Simulation summary

compound & symmetry & method & result \\
\hline
OsRb2O2F4 & C2/m, No. 12 & r2SCAN meta-GGA & calculated E_gap 1.65 eV \\
Pt8Hf & I4/mmm, No. 139 & r2SCAN meta-GGA & interband ε_2 at 3 eV 18; interband ε_2 at 5 eV 7.7 \\
MoWSc & Imma, No. 74 & r2SCAN meta-GGA & C_abs/V of a small sphere in water (400–700 nm) 11 μm²/μm³; C_abs/V of a small sphere in water (700–1350 nm) 4.4 μm²/μm³ \\
CuTbCaSe2S & Cmcm, No. 63 & r2SCAN meta-GGA & electron effective mass along the a axis 0.36 m0; electron effective mass along the b axis 1.0 m0; electron effective mass along c 1.0 m0 \\
CrGeTe4 & Imma, No. 74 & r²SCAN+rVV10 & N(E_F) including spin-orbit coupling 0.56 per eV per atom \\
Cu2GeTe3 & Imm2, No. 44 & r²SCAN+rVV10 & centre of gravity of the occupied Te 5s states with respect to the Fermi energy -11.95 eV; 5p orbital population per Te atom (occupied states) 4.4; centre of gravity of the occupied Te 5p states with respect to the Fermi energy -3.56 eV \\
PuPtRa2O6 & Fm-3m, No. 225 & r2SCAN meta-GGA & total magnetic moment per atom 0.00 Bohr magnetons per atom \\
PaSe2S & P21/m & r²SCAN+rVV10 & E_f -1.44 eV per atom \\